Relaxed structures from a DFT study of N on O's site near the interface of SiO2 on the polar faces of Al0.25Ga0.75N

They can include metastable forms and reference structures, such as a clean host or a free molecule. Learned potentials proposed many of the starting structures, and made any amorphous part.

A periodic cell (Al20Ga59H6N76O72Si33, charge +1), relaxed in r2SCAN:
266
Lattice="11.4786 0 0 -0.4415 11.4701 0 0.8757 -0.6175 24.9292" pbc="T T T"
N 8.376 7.189 0.446
N 2.268 8.77 0.539
N 9.346 4.146 0.642
N 5.322 7.934 0.597
N 4.552 11.033 0.569
N 6.179 4.881 0.731
N 3.221 5.658 0.74
N 0.096 6.424 0.669
N 1.815 0.337 0.808
N 7.167 1.885 0.84
N 0.974 3.344 0.816
N 10.711 9.534 0.796
N 7.704 10.298 0.812
N 10.313 1.097 0.873
N 4.075 2.659 0.959
Ga 7.972 5.392 1.233
Ga 10.216 7.687 1.201
Ga 6.721 0.075 1.34
Ga 3.672 0.813 1.307
Ga 11.097 4.665 1.317
Ga 1.849 6.966 1.318
Ga 7.126 8.499 1.294
Ga 4.05 9.285 1.266
Al 0.997 10.016 1.31
Al 0.537 1.601 1.414
Ga 8.963 2.371 1.368
Ga 2.719 3.914 1.448
Al 4.953 6.153 1.361
Al 9.42 10.822 1.393
Ga 5.854 3.15 1.49
N 7.984 5.433 3.214
N 10.216 7.7 3.177
N 7.092 8.466 3.233
N 4.059 9.206 3.232
N 1.047 9.956 3.202
N 6.718 0.073 3.281
N 3.668 0.827 3.272
N 0.577 1.614 3.28
N 8.927 2.385 3.311
N 11.121 4.667 3.256
N 4.952 6.208 3.256
N 1.915 6.983 3.27
N 9.389 10.77 3.267
N 5.859 3.19 3.397
N 2.754 3.969 3.364
Ga 1.894 0.307 3.879
Ga 10.273 1.1 3.904
Ga 4.075 2.628 3.943
Ga 0.974 3.405 3.936
Ga 9.341 4.188 3.904
Al 6.27 4.961 3.909
Al 3.213 5.721 3.914
Ga 0.099 6.457 3.874
Ga 8.459 7.205 3.875
Al 5.372 7.967 3.879
Al 2.329 8.737 3.893
Ga 10.72 9.48 3.853
Ga 7.607 10.258 3.9
Ga 4.524 11.008 3.925
Ga 7.165 1.859 3.953
N 1.894 0.324 5.816
N 10.275 1.097 5.836
N 9.399 4.2 5.847
N 6.282 4.962 5.801
N 3.193 5.739 5.807
N 0.141 6.437 5.838
N 8.478 7.234 5.824
N 5.37 8.01 5.779
N 2.362 8.723 5.806
N 10.729 9.498 5.794
N 7.151 1.825 5.884
N 4.074 2.631 5.876
N 0.95 3.427 5.862
N 7.579 10.295 5.851
N 4.556 10.993 5.88
Ga 8.941 2.385 6.444
Al 11.139 4.681 6.444
Al 1.887 6.967 6.421
Ga 10.257 7.73 6.45
Ga 9.387 10.768 6.436
Al 6.726 0.076 6.477
Ga 3.658 0.827 6.479
Ga 0.569 1.607 6.463
Ga 5.859 3.173 6.482
Ga 2.74 3.942 6.452
Ga 8.039 5.45 6.504
Ga 4.971 6.23 6.51
Ga 7.135 8.494 6.492
Al 4.099 9.24 6.457
Ga 1.012 10.013 6.451
N 11.151 4.66 8.325
N 1.9 6.952 8.318
N 6.729 0.099 8.369
N 3.64 0.876 8.431
N 0.614 1.568 8.4
N 8.945 2.377 8.361
N 5.834 3.217 8.432
N 2.782 3.908 8.386
N 10.242 7.762 8.391
N 4.142 9.221 8.369
N 1.033 10.078 8.413
N 9.403 10.761 8.368
N 8.006 5.436 8.453
N 5.028 6.236 8.5
N 7.1 8.474 8.451
Al 4.089 2.667 8.943
Ga 0.088 6.457 8.932
Ga 2.347 8.745 8.932
Al 1.92 0.357 9.027
Ga 10.275 1.094 8.966
Ga 7.178 1.901 9.021
Ga 1.001 3.384 9.025
Ga 9.386 4.158 9.013
Ga 3.241 5.674 9.04
Ga 7.627 10.275 8.999
Ga 4.534 11.031 9.026
Al 6.296 4.939 9.129
Ga 8.482 7.232 9.096
Ga 10.739 9.528 9.063
Al 5.393 8.002 9.154
N 4.069 2.714 10.785
N 0.127 6.489 10.848
N 10.278 1.116 10.868
N 9.413 4.101 10.925
N 2.333 8.68 10.88
N 7.668 10.289 10.914
N 1.958 0.379 10.971
N 7.236 1.911 10.967
N 0.975 3.307 10.966
N 3.18 5.713 11.033
N 8.509 7.243 11.034
N 4.513 11.018 11.017
N 6.307 4.922 11.081
N 5.322 8.079 11.142
N 10.793 9.575 11.057
Al 1.845 6.94 11.216
Ga 6.774 0.114 11.526
Ga 3.763 0.98 11.461
Al 0.53 1.543 11.539
Ga 11.181 4.671 11.503
Ga 1.137 10.049 11.545
Ga 9.408 10.832 11.534
Al 9.001 2.365 11.551
Ga 5.806 3.081 11.595
Ga 2.727 3.877 11.663
Ga 8.147 5.409 11.662
Ga 10.302 7.736 11.729
Ga 7.199 8.54 11.689
Al 3.922 9.334 11.681
Ga 4.973 6.209 11.783
O 5.111 2.05 13.073
O 2.727 9.786 13.136
O 11.726 0.975 13.163
O 9.309 2.141 13.243
H 2.77 3.721 13.179
O 11.442 5.169 13.228
H 10.528 7.866 13.238
O 6.961 -0.06 13.294
O 8.746 5.325 13.365
O 7.544 8.922 13.454
O 5.088 6.015 13.601
O 9.118 11.046 13.709
Si 10.313 1.101 13.945
Si 7.539 10.421 14.031
Si 10.141 5.277 14.163
O 3.425 7.743 14.536
Si 5.277 2.348 14.672
Si 3.113 9.31 14.691
O 6.456 3.49 14.772
Si 4.23 6.38 14.914
O 4.473 10.12 14.935
O 3.828 2.798 15.247
O 10.2 4.021 15.172
O 3.039 5.294 15.153
O 10.193 6.575 15.17
O 10.66 1.484 15.478
O 5.71 1.09 15.585
O 1.21 3.254 15.592
O 7.016 10.525 15.571
Si 2.715 3.837 15.785
O 7.837 5.657 15.907
O 2.062 9.48 15.915
Si 5.474 10.987 15.858
Si 11.129 2.985 15.956
Si 7.2 4.139 16.062
O 5.113 6.61 16.297
Si 9.053 6.72 16.286
O 8.791 8.328 16.528
O 8.215 3.067 16.718
O 11.128 9.634 16.749
O 6.005 4.322 17.156
Si 1.167 9.359 17.271
O 2.849 4.021 17.364
Si 9.644 9.417 17.388
O 5.031 10.627 17.367
O 10.717 3.136 17.531
Si 5.661 5.826 17.643
O 8.819 10.797 17.629
O 9.558 6.239 17.752
Si 9.165 3.041 18.038
O 1.269 7.931 18.09
O 1.673 10.493 18.343
O 6.989 6.346 18.48
O 4.446 5.733 18.7
O 8.994 1.667 18.842
Si 3.203 4.687 18.76
Si 5.59 -0.451 18.92
Si 8.678 0.107 18.946
Si 8.497 5.83 18.907
O 9.994 8.942 18.907
O 8.653 4.22 19.041
O 7.117 -0.097 19.197
O 4.674 0.855 19.219
O 1.947 5.574 19.273
Si 1.506 7.106 19.49
O 3.581 3.42 19.668
O 4.741 9.652 19.763
Si 1.929 -0.406 19.86
O 2.239 1.174 19.972
Si 3.714 1.873 20.061
Si 10.113 9.867 20.242
O 8.968 6.517 20.29
O 2.74 7.859 20.273
O 8.944 10.961 20.27
O 11.655 6.992 20.439
O 11.493 10.685 20.362
Si 3.575 9.15 20.735
O 2.535 10.362 20.908
Si 10.192 7.177 21.109
O 9.979 8.755 21.388
O 4.352 2.023 21.531
O 5.705 -0.198 22.053
O 4.125 8.599 22.348
Si 5.196 1.213 22.607
O 10.018 6.553 22.632
N 5.585 8.613 22.822
O 5.315 4.267 23.222
O 11.394 4.312 23.209
O 1.753 7.22 23.163
O 10.19 1.907 23.343
O 7.224 6.222 23.318
O 1.483 0.616 23.373
O 6.394 1.962 23.403
O 8.724 4.114 23.352
O 2.665 4.527 23.385
O 8.326 8.323 23.518
Ga 5.884 10.367 23.49
O 7.62 10.868 23.528
O 4.42 6.591 23.601
O 2.31 9.728 23.563
O 10.201 10.278 23.594
O 4.064 0.697 23.725
Ga 6.968 3.731 23.724
Ga 1.159 5.531 23.654
Si 8.782 6.749 23.654
Si 2.896 8.196 23.678
Ga 11.217 0.525 23.829
Si 10.158 3.458 23.753
Si 5.96 7.193 23.758
Si 4.087 4.983 23.889
Si 2.724 -0.17 23.973
Si 8.723 9.824 23.976
H 7.983 1.249 24.745
H 1.915 2.758 24.722
H 11.544 9.007 24.703
H 5.036 2.087 24.877

A periodic cell (Al20Ga59H6N76O72Si33, charge +1), relaxed in r2SCAN:
266
Lattice="11.4786 0 0 -0.4415 11.4701 0 0.8757 -0.6175 24.9292" pbc="T T T"
N 2.294 8.86 0.448
N 8.548 7.087 0.576
N 4.545 11.074 0.582
N 9.415 4.127 0.719
N 3.33 5.767 0.678
N 0.189 6.453 0.701
N 1.835 0.422 0.848
N 1.023 3.392 0.827
N 6.245 4.892 0.767
N 5.467 7.932 0.772
N 10.717 9.558 0.817
N 7.698 10.272 0.817
N 10.319 1.081 0.88
N 7.197 1.926 0.92
N 4.116 2.702 0.951
Ga 4.088 9.3 1.249
Ga 6.764 0.081 1.314
Ga 3.684 0.863 1.319
Ga 11.161 4.707 1.336
Ga 8.041 5.361 1.308
Ga 1.935 7.044 1.268
Ga 10.308 7.696 1.262
Al 1.015 10.074 1.272
Al 0.539 1.648 1.426
Ga 8.999 2.367 1.419
Ga 2.779 4.003 1.378
Al 5.034 6.174 1.404
Ga 7.269 8.473 1.37
Al 9.407 10.815 1.396
Ga 5.884 3.178 1.526
N 10.281 7.715 3.235
N 4.1 9.226 3.237
N 1.083 9.984 3.191
N 6.753 0.082 3.294
N 3.7 0.859 3.288
N 0.597 1.643 3.297
N 2.796 4.008 3.33
N 11.168 4.694 3.287
N 8.032 5.43 3.286
N 5.005 6.213 3.3
N 1.976 7.017 3.257
N 7.17 8.466 3.306
N 9.417 10.781 3.285
N 8.969 2.393 3.362
N 5.893 3.207 3.436
Ga 1.922 0.331 3.869
Ga 10.309 1.104 3.925
Ga 4.1 2.661 3.941
Ga 1.025 3.432 3.929
Ga 9.397 4.196 3.936
Al 6.313 4.971 3.949
Al 3.257 5.748 3.912
Ga 0.171 6.479 3.883
Ga 8.525 7.206 3.921
Al 5.421 7.984 3.882
Al 2.37 8.765 3.885
Ga 10.766 9.503 3.861
Ga 7.644 10.271 3.922
Ga 4.556 11.028 3.92
Ga 7.196 1.866 3.963
N 1.927 0.341 5.819
N 6.321 4.972 5.841
N 3.227 5.755 5.816
N 5.408 8.027 5.794
N 2.396 8.742 5.814
N 10.767 9.515 5.814
N 10.313 1.103 5.864
N 7.185 1.834 5.906
N 4.104 2.651 5.885
N 0.992 3.441 5.869
N 9.443 4.208 5.886
N 0.187 6.451 5.86
N 8.526 7.241 5.872
N 7.616 10.309 5.883
N 4.589 11.011 5.888
Al 1.926 6.985 6.427
Al 6.757 0.085 6.488
Ga 3.689 0.842 6.476
Ga 0.609 1.622 6.469
Ga 8.976 2.391 6.456
Ga 5.89 3.182 6.49
Ga 2.774 3.959 6.456
Al 11.185 4.695 6.454
Ga 8.08 5.457 6.527
Ga 5.005 6.247 6.513
Ga 10.306 7.744 6.466
Ga 7.172 8.504 6.502
Al 4.134 9.257 6.457
Ga 1.049 10.033 6.457
Ga 9.424 10.776 6.455
N 11.186 4.669 8.344
N 1.931 6.963 8.333
N 6.76 0.105 8.387
N 3.67 0.887 8.435
N 0.648 1.577 8.417
N 8.977 2.381 8.38
N 5.864 3.223 8.448
N 2.81 3.92 8.396
N 10.281 7.775 8.418
N 4.176 9.233 8.374
N 1.065 10.095 8.427
N 9.438 10.765 8.395
N 8.038 5.442 8.482
N 5.059 6.246 8.51
N 7.134 8.48 8.473
Al 4.116 2.673 8.944
Ga 0.124 6.465 8.944
Ga 2.38 8.763 8.929
Ga 10.311 1.1 8.979
Ga 7.207 1.905 9.028
Ga 1.034 3.388 9.034
Ga 9.419 4.163 9.02
Ga 3.274 5.685 9.038
Ga 7.659 10.281 9.012
Ga 4.558 11.044 9.034
Al 1.958 0.369 9.052
Al 6.319 4.947 9.136
Ga 8.517 7.24 9.106
Ga 10.783 9.54 9.086
Al 5.42 8.01 9.159
N 4.086 2.73 10.784
N 10.303 1.118 10.883
N 9.441 4.1 10.935
N 0.152 6.496 10.873
N 2.362 8.69 10.868
N 7.697 10.29 10.93
N 1.996 0.393 11.003
N 7.259 1.914 10.98
N 0.992 3.309 10.982
N 3.202 5.721 11.029
N 4.535 11.025 11.023
N 6.32 4.929 11.099
N 8.536 7.246 11.053
N 10.832 9.584 11.095
Al 1.877 6.958 11.202
N 5.345 8.081 11.152
Ga 6.793 0.114 11.532
Ga 3.808 1.003 11.521
Ga 11.204 4.674 11.518
Al 0.554 1.538 11.566
Al 9.021 2.365 11.569
Ga 5.824 3.081 11.585
Ga 2.751 3.893 11.649
Ga 1.188 10.06 11.598
Ga 9.432 10.833 11.562
Ga 8.156 5.409 11.662
Ga 10.33 7.743 11.738
Ga 7.214 8.543 11.699
Al 3.946 9.341 11.671
Ga 4.979 6.219 11.803
O 5.083 1.965 13.028
O 2.682 9.769 13.117
O 11.722 0.942 13.179
H 2.772 3.764 13.173
O 6.955 -0.064 13.301
O 9.322 2.13 13.258
O 11.414 5.137 13.256
H 10.515 7.856 13.263
O 8.724 5.241 13.368
O 7.533 8.913 13.465
O 5.012 6.04 13.624
O 9.098 11.033 13.74
Si 10.309 1.077 13.968
Si 7.51 10.408 14.055
Si 10.114 5.228 14.19
Si 5.225 2.271 14.64
O 3.295 7.71 14.602
O 6.41 3.406 14.75
Si 3.023 9.293 14.689
O 4.416 10.053 14.913
Si 4.155 6.366 14.952
O 3.751 2.731 15.123
O 10.18 3.994 15.22
O 2.999 5.243 15.202
O 10.121 6.55 15.159
O 10.648 1.452 15.499
O 5.623 1.024 15.574
O 6.935 10.481 15.576
O 1.177 3.234 15.669
Si 2.707 3.763 15.798
O 1.917 9.564 15.834
O 7.787 5.573 15.87
Si 5.388 10.924 15.87
Si 11.095 2.946 16.012
Si 7.151 4.058 16.052
O 5.058 6.581 16.321
Si 8.972 6.658 16.283
O 8.665 8.254 16.513
O 8.16 2.984 16.723
O 10.948 9.647 16.655
O 5.951 4.267 17.126
Si 0.998 9.412 17.18
O 3.007 3.821 17.36
Si 9.499 9.378 17.356
O 4.893 10.575 17.361
O 10.65 3.06 17.574
Si 5.619 5.765 17.648
O 8.63 10.725 17.63
O 9.5 6.157 17.73
O 1.141 7.965 17.938
Si 9.091 2.945 18.065
O 1.447 10.56 18.255
O 6.955 6.28 18.464
Si 3.158 4.633 18.726
O 4.429 5.643 18.724
Si 5.391 -0.439 18.913
O 8.929 1.568 18.871
Si 8.456 5.757 18.909
O 9.898 8.89 18.851
Si 8.498 0.024 18.96
O 8.583 4.143 19.045
O 1.869 5.574 18.959
O 4.483 0.893 19.132
O 6.918 -0.04 19.164
Si 1.434 7.09 19.296
Si 1.691 -0.373 19.787
O 3.376 3.443 19.777
O 4.501 9.743 19.819
O 2.08 1.186 19.975
Si 3.56 1.872 20.06
O 2.645 7.826 20.088
Si 9.959 9.797 20.208
O 11.212 10.811 20.23
O 8.94 6.443 20.281
O 11.618 6.891 20.262
O 8.664 10.75 20.27
Si 3.317 9.138 20.75
O 2.194 10.298 20.832
Si 10.225 7.064 21.052
O 10.017 8.648 21.321
O 4.301 1.96 21.492
O 5.762 -0.174 22.077
O 3.738 8.749 22.302
O 10.213 6.321 22.526
Si 5.182 1.237 22.597
O 5.472 4.374 23.161
O 2.881 4.918 23.249
O 1.578 7.358 23.218
O 9.886 10.5 23.332
O 6.363 2.017 23.392
O 10.146 1.956 23.366
O 8.838 4.182 23.442
O 11.589 4.225 23.378
O 7.565 6.337 23.433
N 6.895 8.864 23.439
O 1.432 0.834 23.485
O 4.887 6.804 23.546
Ga 5.923 10.444 23.518
Si 2.71 8.424 23.561
O 4.051 0.698 23.705
Ga 7.059 3.766 23.746
Ga 1.246 5.607 23.666
Si 9.158 6.666 23.729
O 9.324 8.254 23.736
O 1.969 9.878 23.653
O 8.108 -0.368 23.787
Ga 11.144 0.551 23.83
Si 10.252 3.474 23.836
Si 4.325 5.252 23.798
Si 6.374 7.33 23.94
Si 8.542 9.683 23.911
Si 2.649 -0.037 24.018
H 1.891 2.763 24.73
H 11.527 8.952 24.722
H 8.053 1.269 24.824
H 5.128 2.12 24.87

A periodic cell (Al20Ga59H6N76O72Si33, charge +2, net moment 1 μB), relaxed in r2SCAN:
266
Lattice="11.4786 0 0 -0.4415 11.4701 0 0.8757 -0.6175 24.9292" pbc="T T T"
N 8.478 7.072 0.415
N 2.305 8.835 0.424
N 5.435 7.888 0.645
N 4.601 11.029 0.56
N 9.434 4.119 0.695
N 6.259 4.844 0.724
N 3.307 5.713 0.667
N 0.18 6.428 0.671
N 7.757 10.257 0.696
N 1.864 0.401 0.822
N 1.034 3.369 0.815
N 10.737 9.526 0.777
N 10.351 1.082 0.851
N 7.224 1.882 0.886
N 4.131 2.667 0.931
Ga 10.3 7.674 1.205
Ga 4.075 9.271 1.23
Ga 3.708 0.828 1.322
Ga 8.046 5.337 1.345
Ga 1.926 7.023 1.27
Ga 7.247 8.445 1.256
Al 1.034 10.051 1.262
Ga 6.777 0.053 1.355
Al 0.573 1.627 1.43
Ga 9.021 2.342 1.423
Ga 2.784 3.953 1.408
Ga 11.193 4.688 1.358
Al 5.016 6.124 1.383
Al 9.464 10.802 1.379
Ga 5.897 3.12 1.527
N 1.977 6.992 3.233
N 10.27 7.69 3.171
N 7.169 8.449 3.194
N 4.111 9.196 3.194
N 1.094 9.96 3.166
N 9.427 10.762 3.246
N 6.774 0.051 3.276
N 3.721 0.826 3.268
N 0.613 1.618 3.286
N 8.98 2.374 3.34
N 2.808 3.977 3.33
N 11.176 4.67 3.277
N 8.035 5.41 3.265
N 5.013 6.186 3.257
N 5.906 3.18 3.414
Ga 10.773 9.477 3.847
Ga 1.936 0.304 3.877
Ga 10.323 1.082 3.931
Ga 1.033 3.405 3.947
Ga 9.409 4.171 3.95
Al 3.259 5.723 3.912
Ga 0.165 6.463 3.882
Ga 8.522 7.201 3.899
Al 5.433 7.961 3.859
Al 2.376 8.741 3.878
Ga 7.662 10.238 3.912
Ga 4.569 10.996 3.925
Ga 7.214 1.843 3.976
Ga 4.112 2.629 3.956
Al 6.313 4.944 3.952
N 1.936 0.32 5.808
N 10.319 1.084 5.85
N 6.325 4.952 5.824
N 3.234 5.737 5.799
N 0.188 6.434 5.836
N 8.526 7.226 5.833
N 5.419 8.007 5.758
N 2.406 8.722 5.789
N 10.773 9.492 5.784
N 7.193 1.814 5.894
N 4.112 2.628 5.878
N 0.996 3.422 5.865
N 9.447 4.191 5.873
N 7.624 10.285 5.852
N 4.6 10.987 5.87
Al 1.931 6.967 6.426
Al 6.767 0.063 6.491
Ga 3.696 0.819 6.488
Ga 0.616 1.601 6.482
Ga 8.984 2.371 6.47
Ga 5.897 3.162 6.504
Ga 2.781 3.941 6.469
Al 11.189 4.678 6.464
Ga 8.083 5.443 6.531
Ga 5.01 6.23 6.518
Ga 10.306 7.728 6.467
Ga 7.177 8.485 6.506
Al 4.142 9.234 6.455
Ga 1.055 10.011 6.459
Ga 9.433 10.755 6.457
N 11.189 4.654 8.338
N 1.933 6.948 8.315
N 6.764 0.088 8.377
N 3.674 0.869 8.43
N 0.653 1.561 8.413
N 8.981 2.367 8.378
N 5.868 3.208 8.444
N 2.814 3.904 8.393
N 10.283 7.757 8.402
N 4.18 9.215 8.361
N 1.07 10.077 8.415
N 9.443 10.749 8.381
N 8.04 5.429 8.469
N 5.062 6.232 8.498
N 7.137 8.465 8.457
Ga 2.382 8.742 8.935
Ga 10.313 1.083 8.988
Ga 7.211 1.89 9.039
Al 4.118 2.659 8.955
Ga 9.422 4.15 9.033
Ga 3.272 5.672 9.048
Ga 0.126 6.451 8.955
Ga 7.664 10.266 9.016
Ga 4.564 11.026 9.04
Al 1.959 0.352 9.059
Ga 1.034 3.376 9.051
Al 6.324 4.934 9.145
Ga 8.521 7.226 9.115
Ga 10.783 9.523 9.092
Al 5.425 7.996 9.161
N 4.089 2.713 10.787
N 10.305 1.105 10.885
N 9.435 4.093 10.939
N 0.158 6.478 10.871
N 2.364 8.673 10.868
N 7.7 10.279 10.927
N 1.995 0.377 11.002
N 7.256 1.903 10.982
N 0.996 3.298 10.989
N 3.204 5.71 11.027
N 8.54 7.234 11.048
N 4.535 11.013 11.023
N 6.319 4.919 11.098
N 5.348 8.071 11.143
N 10.834 9.568 11.083
Al 1.876 6.94 11.223
Ga 6.799 0.1 11.533
Ga 3.805 0.99 11.523
Ga 11.201 4.662 11.535
Al 0.555 1.528 11.573
Al 9.024 2.356 11.568
Ga 5.822 3.071 11.597
Ga 1.184 10.043 11.603
Ga 9.439 10.82 11.562
Ga 2.752 3.878 11.668
Ga 8.163 5.399 11.674
Ga 7.223 8.528 11.698
Al 3.947 9.327 11.67
Ga 4.982 6.207 11.802
Ga 10.334 7.729 11.754
O 5.07 1.987 13.054
O 2.66 9.769 13.117
O 11.721 0.94 13.189
H 2.801 3.762 13.185
O 6.948 -0.075 13.302
O 9.315 2.123 13.258
O 11.397 5.146 13.267
H 10.544 7.85 13.266
O 8.699 5.277 13.389
O 7.535 8.903 13.464
O 5.007 6.048 13.626
O 9.098 11.026 13.737
Si 10.304 1.075 13.97
Si 7.512 10.399 14.047
Si 10.091 5.246 14.196
O 3.285 7.718 14.594
Si 5.211 2.293 14.665
Si 3.011 9.299 14.69
O 6.386 3.44 14.777
Si 4.147 6.378 14.948
O 4.4 10.072 14.905
O 3.748 2.741 15.194
O 10.145 4 15.218
O 2.997 5.255 15.214
O 10.115 6.555 15.193
O 10.629 1.457 15.506
O 5.634 1.036 15.58
O 6.939 10.477 15.572
O 1.154 3.244 15.653
Si 2.677 3.783 15.811
Si 5.393 10.932 15.847
O 7.763 5.613 15.92
O 1.923 9.551 15.865
Si 11.072 2.96 16.002
Si 7.121 4.098 16.073
O 5.046 6.614 16.322
Si 8.965 6.687 16.301
O 8.665 8.289 16.536
O 10.956 9.669 16.7
O 8.13 3.029 16.751
O 5.918 4.301 17.153
Si 1.005 9.411 17.207
O 4.911 10.57 17.345
O 2.898 3.878 17.391
Si 9.495 9.409 17.374
O 10.634 3.089 17.572
Si 5.583 5.804 17.654
O 8.635 10.762 17.651
O 9.473 6.218 17.775
O 1.118 7.968 17.99
Si 9.08 2.996 18.071
O 1.468 10.55 18.294
O 6.91 6.308 18.507
O 4.372 5.703 18.716
Si 3.118 4.672 18.751
Si 5.395 -0.436 18.884
O 8.903 1.624 18.887
Si 8.418 5.796 18.927
O 9.881 8.934 18.89
Si 8.488 0.08 18.96
O 4.479 0.894 19.1
O 8.582 4.187 19.076
O 1.83 5.589 19.1
O 6.913 -0.027 19.18
Si 1.396 7.12 19.363
Si 1.718 -0.347 19.806
O 3.419 3.468 19.78
O 4.503 9.745 19.798
O 2.09 1.22 19.972
Si 3.579 1.89 20.026
O 2.602 7.87 20.154
Si 9.953 9.877 20.212
O 8.884 6.479 20.33
O 11.563 6.975 20.344
O 11.243 10.836 20.28
O 8.681 10.851 20.291
Si 3.331 9.176 20.757
O 2.24 10.363 20.874
Si 10.141 7.181 21.063
O 9.93 8.754 21.37
O 4.34 1.937 21.461
O 5.78 -0.247 22.058
O 3.787 8.767 22.314
Si 5.217 1.18 22.533
O 10.074 6.581 22.62
O 5.377 4.247 23.17
O 1.628 7.33 23.179
O 8.026 8.643 23.178
N 6.677 8.676 23.214
O 6.436 1.944 23.324
O 10.186 1.954 23.344
O 11.504 4.338 23.272
O 2.783 4.726 23.269
O 7.417 6.168 23.322
O 1.519 0.867 23.447
O 8.908 4.295 23.461
O 4.724 6.661 23.464
Si 2.733 8.416 23.541
O 10.216 10.344 23.464
O 8.11 -0.299 23.624
O 1.974 9.863 23.638
Ga 5.954 10.483 23.559
O 4.114 0.664 23.687
Ga 1.251 5.614 23.657
Si 9.008 5.999 23.652
Ga 11.258 0.57 23.812
Ga 6.948 3.661 23.78
Si 4.214 5.104 23.803
Si 6.212 7.104 23.848
Si 10.335 3.448 23.851
Si 8.729 10.039 23.905
Si 2.7 -0.054 23.992
H 1.938 2.749 24.72
H 11.581 8.975 24.684
H 8.063 1.219 24.791
H 5.084 2.069 24.847
